Computed values

At the PBEsol level, hexagonal IrCsS2 [P63/mmc] shows a θD from the mean sound velocity of 289.0 K.

At the SCAN+rVV10 level, monoclinic HgPb2Sn2Te5 [Cm] shows a DOS within ~0.2 eV of EF of 0.237 states/eV per atom.

According to r2SCAN, tetragonal Al4Ir2Fe [I4/mmm] has an elastic modulus C33 of 345.9 GPa, an elastic modulus C44 of 119.1 GPa, a polycrystalline Poisson's ratio ν (Hill average) of 0.255, an aggregate compressional wave velocity VP of 6.125 km/s, an aggregate shear-wave velocity VS of 3.511 km/s and a θD from the mean sound velocity of 478.4 K.

At the DD-r²SCANH level, triclinic RbCsAs2O5 [P1] shows a calculated minimum direct energy gap of 7.103 eV.

At the HSE06 level, hexagonal ScYCS [P63mc] (remark: without LO-TO splitting) shows a highest Γ-point phonon frequency of 599 cm⁻¹.

At the PBEsol level, trigonal Pd2ZrBaSb2 [P-3m1] shows an average volume per atom of 24.0 Å^3/atom.

At the PBEsol level, rhombohedral In7P2As3Sb2 [R3m] shows a heat of formation of -0.13 eV atom⁻¹.

According to HSE06, orthorhombic NbHf2C2N [Imm2] has an average volume per atom of 11.7 Å^3/atom.

According to MACE-MPA-0 (machine-learned potential), Zr2Cr2AlC3 [P63/mmc] has a heat of formation of -0.39 eV atom⁻¹.

At the B1WC level, C7H9N [C2/c] shows a calculated E_gap of 4.92 eV.

According to PBEsol+DMFT, tetragonal ordered Hf0.5Zr0.5NbGa [P4/nmm] has a calculated E_gap of 0.00 eV.

According to AM05, triclinic NiGeO2 [P1] (remark: doubtful: it includes the strain energy of another functional's geometry) has a heat of formation of -0.88 eV atom⁻¹.

At the r2SCAN level, TaO [P4/nmm] shows a mass density of 14.24 g cm⁻³, an average nearest-neighbor distance ⟨dNN⟩ of 2.192 Å, a cell parameter a of 2.856 Å, a unit-cell parameter c of 5.634 Å and an average distance from the Ta site to its 6 nearest neighbors of 2.338 Å.

According to r2SCAN, BaNiO3 [Pm-3m] has a calculated E_gap of 0.00 eV.

At the PET-OMAD-S (machine-learned potential) level, trigonal Zr6C [P-31m] shows an average volume per atom of 20.2 Å^3/atom.

At the PET-OMat-S (machine-learned potential) level, cubic InCuPtSc [F-43m] shows a Hill-averaged shear modulus GH of 26.57 GPa, an isotropic Young's modulus in the Voigt–Reuss–Hill (VRH) scheme of 74.16 GPa, an elastic modulus C11 of 127.6 GPa, an elastic modulus C12 of 114.0 GPa, an elastic modulus C44 of 59.87 GPa and a polycrystalline Poisson's ratio ν (Hill average) of 0.396.

At the r2SCAN level, orthorhombic SnGe2O4 [Pmc21] shows a mass density of 5.649 g cm⁻³, an average nearest-neighbor distance ⟨dNN⟩ of 1.941 Å, a cell parameter a of 5.734 Å, a b lattice parameter of 8.457 Å, a unit-cell parameter c of 7.952 Å and a first-shell ⟨d⟩ at the Ge site of 1.969 Å.

According to r2SCAN, Ti5Fe4Au [P4/mmm] has an elastic modulus C33 of 279.1 GPa, an elastic modulus C44 of 80.84 GPa, a polycrystalline Poisson's ratio ν (Hill average) of 0.306, an aggregate compressional wave velocity VP of 6.096 km/s, an aggregate shear-wave velocity VS of 3.224 km/s and a θD from the mean sound velocity of 450.4 K.

According to r2SCAN, orthorhombic SnCdAg2Se3Te [Amm2] has a mass density of 5.688 g cm⁻³, an average nearest-neighbor distance ⟨dNN⟩ of 2.607 Å, a cell parameter a of 8.610 Å, a b lattice parameter of 8.791 Å and a unit-cell parameter c of 12.52 Å.

According to HSE06, hexagonal FeRe3 [P63/mmc] (remark: doubtful) has a maximum site-projected spin moment of 3.050 μ_B.

At the PET-OMat-S (machine-learned potential) level, trigonal Mo4V5 [P-3m1] (with the lattice vectors of Nb5Mo4) shows an elastic modulus C44 of 41.81 GPa, a polycrystalline Poisson's ratio ν (Hill average) of 0.381, an aggregate compressional wave velocity VP of 4.218 km/s, an aggregate shear-wave velocity VS of 1.853 km/s and a θD from the mean sound velocity of 241.9 K.

At the r2SCAN level, tetragonal Al3Cu2Pt [P4/mmm] shows a calculated E_gap of 0.00 eV.

At the r²SCAN+rVV10 level, O1-nickel dioxide [P-3m1] (uniaxial strain ε = -0.8% along [1-100]) (remark: doubtful) shows a CBM effective mass of 0.76 m_0.

According to PBEsol+D3(BJ), rock salt rubidium fluoride (uniaxial strain ε = +2% along [001]) has a CBM effective mass of 0.46 m_0.